Calculated properties

| formula | symmetry | method | result |
|---|---|---|---|
| Ca3Rh2Ga4 | C2/m | r2SCAN | interband ε2 (0.5 eV) 60; interband ε2 (0.75 eV) 44; interband ε2 (1 eV) 32; interband ε2 (1.25 eV) 26; interband ε2 (1.5 eV) 22; interband ε2 (2 eV) 17 |
| ordered Hf0.5Ti1.5Zn | P4/mmm | r2SCAN | interband ε2 (3 eV) 13; interband ε2 (5 eV) 8.0 |
| Cu2SnSiAs4 | I-4 | r2SCAN | interband ε2 (3 eV) 8.6; interband ε2 (5 eV) 9.6 |
| Nb2GaN | P63/mmc | r2SCAN | interband ε2 (0.5 eV) 24; interband ε2 (0.75 eV) 34; interband ε2 (1 eV) 26; interband ε2 (1.25 eV) 26; interband ε2 (1.5 eV) 24; interband ε2 (2 eV) 33 |
| PdTe2Se2 | C2/m | r2SCAN+rVV10 | interband ε2 (0.5 eV) 16; interband ε2 (0.75 eV) 27; interband ε2 (1 eV) 27; interband ε2 (1.25 eV) 28; interband ε2 (1.5 eV) 26; interband ε2 (2 eV) 14 |
| Ti3Co2Ga | P4/mmm | r2SCAN | interband ε2 (3 eV) 22; interband ε2 (5 eV) 9.6 |
| Hf2ZrIr2CuAl3 | Amm2 | r2SCAN | interband ε2 (3 eV) 16; interband ε2 (5 eV) 10 |
| ZrMn4Al | F-43m | r2SCAN | interband ε2 (3 eV) 15; interband ε2 (5 eV) 8.5 |
| Ba2AuAl7 | P4mm | r2SCAN | interband ε2 (0.5 eV) 62; interband ε2 (0.75 eV) 42; interband ε2 (1 eV) 27; interband ε2 (1.25 eV) 24; interband ε2 (1.5 eV) 22; interband ε2 (2 eV) 25 |
| Rb3Cu8Se6 | C2/m | r2SCAN | interband ε2 (0.5 eV) 3.3; interband ε2 (0.75 eV) 1.3; interband ε2 (1 eV) 1.5; interband ε2 (1.25 eV) 1.1; interband ε2 (1.5 eV) 1.7; interband ε2 (2 eV) 2.9 |
| Ca2Au2Hg3 | Cmmm | r2SCAN | interband ε2 (3 eV) 6.0; interband ε2 (5 eV) 4.4 |
| SrCaCuAs2 | Cmc21 | r2SCAN | interband ε2 (0.5 eV) 21; interband ε2 (0.75 eV) 18; interband ε2 (1 eV) 7.7; interband ε2 (1.25 eV) 3.1; interband ε2 (1.5 eV) 2.4; interband ε2 (2 eV) 2.3 |
| Y2Ni4SbAs3 | P-4m2 | r2SCAN | interband ε2 (0.5 eV) 69; interband ε2 (0.75 eV) 38; interband ε2 (1 eV) 24; interband ε2 (1.25 eV) 20; interband ε2 (1.5 eV) 14; interband ε2 (2 eV) 18 |
| La2Pd4Si3P | P4mm | r2SCAN | interband ε2 (3 eV) 8.6; interband ε2 (5 eV) 8.4 |
| Nb2CuIn | P4/mmm | r2SCAN | interband ε2 (0.5 eV) 41; interband ε2 (0.75 eV) 28; interband ε2 (1 eV) 26; interband ε2 (1.25 eV) 22; interband ε2 (1.5 eV) 20; interband ε2 (2 eV) 17 |
| NbMn4P2 | P42/mnm | r2SCAN | interband ε2 (3 eV) 17; interband ε2 (5 eV) 9.1 |
| Sr4Ag5Zn2 | P2/m | r2SCAN | interband ε2 (3 eV) 4.2; interband ε2 (5 eV) 2.7 |
| Sc3PdO | Cmcm | r2SCAN | interband ε2 (0.5 eV) 64; interband ε2 (0.75 eV) 28; interband ε2 (1 eV) 25; interband ε2 (1.25 eV) 26; interband ε2 (1.5 eV) 21; interband ε2 (2 eV) 13 |
| La2Pt4CuSb3 | P-4m2 | r2SCAN | interband ε2 (0.5 eV) 55; interband ε2 (0.75 eV) 36; interband ε2 (1 eV) 22; interband ε2 (1.25 eV) 19; interband ε2 (1.5 eV) 16; interband ε2 (2 eV) 16 |
| PdInGa4 | I4/mcm | r2SCAN | interband ε2 (0.5 eV) 76; interband ε2 (0.75 eV) 74; interband ε2 (1 eV) 81; interband ε2 (1.25 eV) 63; interband ε2 (1.5 eV) 56; interband ε2 (2 eV) 32 |
| Sr2PtCuN | P4/mmm | r2SCAN | interband ε2 (0.5 eV) 12; interband ε2 (0.75 eV) 9.3; interband ε2 (1 eV) 9.1; interband ε2 (1.25 eV) 8.8; interband ε2 (1.5 eV) 8.9; interband ε2 (2 eV) 12 |
| Mg3PdAu2Ga3 | P-62m | r2SCAN | interband ε2 (0.5 eV) 75; interband ε2 (0.75 eV) 39; interband ε2 (1 eV) 55; interband ε2 (1.25 eV) 38; interband ε2 (1.5 eV) 27; interband ε2 (2 eV) 14 |
| Ba2IrAuC | P4/mmm | r2SCAN | interband ε2 (0.5 eV) 4.0; interband ε2 (0.75 eV) 5.5; interband ε2 (1 eV) 6.1; interband ε2 (1.25 eV) 6.0; interband ε2 (1.5 eV) 10; interband ε2 (2 eV) 10 |
| ZrPd9Sn2 | P4/mmm | r2SCAN | interband ε2 (0.5 eV) 28; interband ε2 (0.75 eV) 40; interband ε2 (1 eV) 43; interband ε2 (1.25 eV) 37; interband ε2 (1.5 eV) 46; interband ε2 (2 eV) 31 |
| Zr6AlSn2 | P-62m | r2SCAN | interband ε2 (3 eV) 15; interband ε2 (5 eV) 7.0 |
| Y2CoGa8 | P4/mmm | r2SCAN | interband ε2 (0.5 eV) 42; interband ε2 (0.75 eV) 34; interband ε2 (1 eV) 44; interband ε2 (1.25 eV) 39; interband ε2 (1.5 eV) 35; interband ε2 (2 eV) 31 |
| BaMgAgGa2 | Imm2 | r2SCAN | interband ε2 (3 eV) 12; interband ε2 (5 eV) 4.7 |
| FeNi9Si2 | P4/mmm | r2SCAN | interband ε2 (3 eV) 11; interband ε2 (5 eV) 6.4 |
| Ni5Cu6Zn | Cmmm | r2SCAN | interband ε2 (0.5 eV) 76; interband ε2 (0.75 eV) 64; interband ε2 (1 eV) 47; interband ε2 (1.25 eV) 35; interband ε2 (1.5 eV) 25; interband ε2 (2 eV) 17 |
| LaTa2Ir2 | I4/mmm | r2SCAN | interband ε2 (3 eV) 11; interband ε2 (5 eV) 12 |
| Au3Sb2 | R-3m | r2SCAN | interband ε2 (0.5 eV) 103; interband ε2 (0.75 eV) 89; interband ε2 (1 eV) 61; interband ε2 (1.25 eV) 44; interband ε2 (1.5 eV) 35; interband ε2 (2 eV) 22 |
| Ca5PdAu4 | P4/mmm | r2SCAN | interband ε2 (0.5 eV) 18; interband ε2 (0.75 eV) 9.1; interband ε2 (1 eV) 19; interband ε2 (1.25 eV) 11; interband ε2 (1.5 eV) 5.5; interband ε2 (2 eV) 6.6 |